Crystal; Case; Method; Remark; Result
NEt3 adsorbed on bare W(110); non-dissociative adsorption, θ = 0.88 nm⁻²; r2SCAN+rVV10; -; "deformation energy of the surface 0.12 eV; deformation energy of the adsorbate 0.31 eV; interaction energy of the deformed adsorbate and surface -1.82 eV; nonlocal dispersion term of the adsorption energy -0.72 eV"
the reaction CH2C* → CH2* + C* on Al-terminated γ-TiAl(110); -; r2SCAN+rVV10//rev-vdW-DF2; "not checked against measurements; the slab's lower magnetic state isn't used"; reaction energy (each species adsorbed separately) -0.41 eV
Si(001)-(2×1) with all other surface sites capped by H; reaction CH3* + H* → CH4(g) (recombinative desorption) at the two atoms of one dimer (Si-CH3 and Ge-H), 2.36 nm² surface cell; transition-state theory on r2SCAN+rVV10; "this method missed its lab check on barriers; a higher saddle may lie on the way; other bonds change too; the surface rearranged as it relaxed"; "log10 of the rate constant of crossing the barrier in s⁻¹ (400 °C) -5.3; log10 of the rate constant of crossing the barrier in s⁻¹ (600 °C) -1.0; log10 of the rate constant of crossing the barrier in s⁻¹ (800 °C) 1.7; log10 of the rate constant of crossing the barrier in s⁻¹ (1000 °C) 3.6"
tetragonal HfO₂ (P42/nmc); in-plane lattice fixed to the polar phase's (111) plane at -3% biaxial strain, most stable orientation of this phase; DFT-LDA; "the same calculation in r2SCAN+rVV10 missed its lab check; the tetragonal cell is distorted, and is tetragonal only on average"; "mean static permittivity (at fixed strain) 20.4; static permittivity normal to the film (at fixed strain, with its fourfold axis at about 55° to the film's normal) 12.7; lowest principal static permittivity (at fixed strain) 12.4; middle principal static permittivity (at fixed strain) 16.4; highest principal static permittivity (at fixed strain) 32.4"
β-Si₃N₄; tantalum dopant on a silicon site (Ta(Si)), charge 0, spin 1/2, about Cs symmetry, nucleus: Si with 4 N at 1.73 to 1.74 Å, 4.59 Å from the atom with the most spin; PBEsol on HSE06 geometries; -; net spin on the atom (in its Voronoi cell) 0.009 electrons
defect of charge +2 consisting of holes self-trapped as a peroxide in an amorphous oxide of indium, gallium and zinc in the atomic ratio 3:1:2; averaged over sites at the VBM, EF = EC, relative to the pristine film; HSE06 hybrid DFT; "a learned potential made the glass; not checked against measurements, and a related check on crystals missed"; formation energy (charge +2) 2.51 eV
initially clean amorphous InGaZnO₄ with 3.4 O atoms per nm² each replaced by 2 Cl; 1.16 nm² surface cell; r2SCAN+rVV10; "a rebuilt layer, which a real surface needn't reach; from a provisional projection; one patch of a glass that a learned potential made"; "mean ICOHP of the intact back bonds to O before the modification (surface Ga bonded to 1 Cl of the added atoms) -5.53 eV; mean ICOHP of the intact back bonds to O after the modification (surface Ga bonded to 1 Cl of the added atoms) -6.15 eV"
gaseous RuF5; 10 Pa in N₂ carrier gas at 100 Pa; unimolecular rate theory on CCSD(T)//PBE0-D3(BJ); "the same calculation in ωB97M-V missed its lab check on main-group rates; the vapour is mostly oligomers, which may decompose faster; faster routes may be missing"; "log10 of an upper bound on the total one-step unimolecular decomposition rate by way of monomers in s⁻¹ (100 °C) -21.5; log10 of an upper bound on the total one-step unimolecular decomposition rate by way of monomers in s⁻¹ (200 °C) -12.0; log10 of an upper bound on the total one-step unimolecular decomposition rate by way of monomers in s⁻¹ (300 °C) -6.2; log10 of an upper bound on the total one-step unimolecular decomposition rate by way of monomers in s⁻¹ (400 °C) -2.4; temperature at which an upper bound on the total one-step unimolecular decomposition rate by way of monomers reaches 0.01 s⁻¹ 420 °C"
gas-phase reaction MoO(NMe2)4 → MoO(NMe2)3 + NMe2; -; a collision-limit estimate on ωB97M(2)//PBE0-D3(BJ); not checked against measurements; "log10 of an upper bound on the high-pressure rate constant in s⁻¹ (200 °C) 2.3; log10 of an upper bound on the high-pressure rate constant in s⁻¹ (300 °C) 5.4; log10 of an upper bound on the high-pressure rate constant in s⁻¹ (400 °C) 7.5"
additional N atom in a-Ru₅₀Ta₅₀; in one cell, at the most stable site, with nearby atoms Ta 2.04, Ta 2.06, Ru 2.09, Ta 2.09, Ta 2.17 Å away; r2SCAN meta-GGA; a learned potential made the glass; "vibrational frequency of N in the fixed host (lowest of three modes) 430 cm⁻¹; vibrational frequency of N in the fixed host (middle of three modes) 573 cm⁻¹; vibrational frequency of N in the fixed host (highest of three modes) 671 cm⁻¹"
1T-SnS₂ (monolayer, free-standing), defect: K adatom; -; rev-vdW-DF2; -; most stable charge with Fermi level in mid gap 1 e
amorphous Ta2O5 with 4.7 OH per nm², carrying the product of Mo(CO)6 → Mo(CO)5* + CO; reaction Mo(CO)5* + H2 → Mo(CO)5(H2) (which leaves the surface), 1.27 nm² cell; r2SCAN+rVV10; "one patch of a glass that a learned potential made; the slab has a lower form"; "Mo-H distance at the transition state (a bond that the reaction forms) 2.51 Å; Mo-O distance at the transition state (a bond that the reaction breaks) 2.98 Å; lower bound on the transition state's imaginary frequency 140 cm-1; zero-point correction to the transition-state energy (relative to the separated reactants) 0.03 eV"
monoclinic (P21/c) ZrO2 with Al on 6.25% of the cation sites and F on 3.12% of the anion sites; stress-free, one quasi-random Zr30Al2O62F2 cell; r2SCAN+rVV10; -; "effective coordination number of F 2.4; mean bond length of F 2.118 Å"
aqueous cleavage of the Ga-O bond of Ga(OH)2(H2O)-OSn(OH)3 (a cluster model of an oxide of In, Ga, Zn or Sn, such as IGZO or ITO) by water; hydrolysis in pure water, 3 additional explicit water molecules; LC-ωPBE-D3(BJ)/SMD//B3LYP-D4; "this method missed its lab check; the metal has fewer neighbors than in many solids, so may react far more easily than its film; the metal may hold too few waters; ωB97M-V's barriers on metals are below measured ones; forms with a further bridge, which can be much lower, were left out"; "Gibbs energy barrier at 25 °C (largest rise from the reactants or any minimum reached first) 27.6 kJ/mol; log10 of the Eyring rate per bond in s⁻¹ (25 °C, in pure water) 8.0"
wurtzite GaN with charge-compensating vacancies on 4.17% of cation sites and 4.17% of N sites; supercell of Ga₄₆N₄₆, σij = 0 for all components; HSE06 on r2SCAN+rVV10 geometries; this method missed its lab check; computed band gap (counting any defect levels) 1.77 eV
cubic In₂O₃; calcium dopant on an indium site (Ca(In)), 1 × 10²⁰ cm⁻³ defects in the -1 charge state on C2 indium sites, excluding phonon scattering by free carriers; PBEsol (partly with r2SCAN force constants) + T-matrix and Boltzmann transport; the same calculation in r2SCAN missed its lab check on dopants that give free carriers; "mean phonon-defect scattering rate from the mass change alone (0.5 THz) 0.0071 ns⁻¹; mean phonon-defect scattering rate from the mass change alone (1 THz) 0.11 ns⁻¹; mean phonon-defect scattering rate from the mass change alone (1.5 THz) 0.52 ns⁻¹; mean phonon-defect scattering rate from the mass change alone (2 THz) 1.6 ns⁻¹; mean phonon-defect scattering rate from the mass change alone (3 THz) 7.7 ns⁻¹; mean phonon-defect scattering rate from the mass change alone (4 THz) 28 ns⁻¹"